Simulation summary

| crystal | system | theory | remark | quadrupole coupling C_Q of ⁶⁷Zn [MHz] |
|---|---|---|---|---|
| low-density amorphous InGaZnO4 (4.75 g/cm³) | Zn atom (bonded to 4 O at 1.92 to 2.15 Å), defect-free, melt-quenched sample 6 | HSE06 on r2SCAN geometries | such values missed their lab check; a learned potential made the glass | 27.7 |